DFT results

Formula & Space group & Case & Functional & Result \\
\hline
SrCaZr2O6 & I-42m & +1% uniaxial strain along [001] & HSE06@PBE & theoretical smallest direct gap 5.694 eV \\
zinc-blende SiSn & - & - & PBEsol & volume 26.9 Å³/atom \\